DFT results

The band of the Si-Cl stretch of Cl bonded to Si (2 modes per cell) at the reacting site after the step SiH2Cl2(g) → SiH2Cl* + Cl* (at the two atoms of one dimer (bare Si and bare Ge)) on H/Si(001)-(2×1) (fully covered apart from the reacting sites) (2.4 nm² supercell) was studied in PBEsol (remark: the product may have lower forms), where its mean internuclear distance r of the bonds taking part in the stretch equals 2.071 angstrom.
The band of the Hf-N stretch of N bonded to two C and Hf (mixed with the rock of CH3 bonded to N; one mode per cell) at the reacting site after the step O-H* + HfCp(NMe2)3 → O-Hf(C5H5)(NMe2)2* + HNMe2 on Q³ α-cristobalite SiO₂(101) surface (4.9 SiOH nm⁻²) (1.6 nm² supercell) was studied in rev-vdW-DF2 (remark: the product may have lower forms), where its mean internuclear distance r of the bonds taking part in the stretch equals 2.021 angstrom.
Within PBEsol, the band of the N-H stretch of NH bonded to two Si (the higher in wavenumber of 2 such; one mode per cell) at the reacting site after the step N-H* + Hf(OMe)4 → N-Hf(OMe)3* + MeOH on β-Si₃N₄(0001) functionalized with NH₂ at 6.0/nm² and NH at 6.0/nm² (1.5 nm² supercell) (remark: the product may have lower forms) is found to have a mean internuclear distance r of the bonds taking part in the stretch of 1.026 angstrom.
Within rev-vdW-DF2, the band of the Al-O stretch of OH bonded to two Al (mixed with the bend of OH bonded to two Al; 2 modes per cell) at the reacting site after the step O-H* + O-MoF5* → (O)2MoF4* + HF (earlier: MoF6 binds at O-H and loses F as HF) on OH-terminated α-Al₂O₃(0001) with 15.3 bridging OH nm⁻² (1.4 nm² supercell) (remark: the product may have lower forms) is found to have a mean internuclear distance r of the bonds taking part in the stretch of 1.805 angstrom.